formula & space group & system & method & remark & result \\
\hline
tetragonal antiperovskite Li$_{2}$HOCl & - & - & rVV10 & - & average electron effective mass 0.50 m0 \\
orthorhombic CdSiPAs & I2$_{1}$2$_{1}$2$_{1}$, orthorhombic & - & PBEsol & - & Debye temperature (elastic) 329.9 K \\
full-Heusler MnRh$_{2}$Ti & - & same cell size and shape as MnRh$_{2}$Ga & PBEsol & - & density of states within about 0.2 eV of the Fermi energy 0.362 states/eV per atom; DOS spin polarization near E$_{F}$ -12.69 %; highest spin moment of any atom 3.656 μ_B \\
trigonal In$_{4}$N$_{3}$As & P3m1, trigonal & -1.2% uniaxial strain parallel to [0001] & SOGGA & doubtful: the k-mesh, or the interpolation on it, may be too coarse; without LO-TO splitting & ω$_{max}$(Γ) 537 cm^-1 \\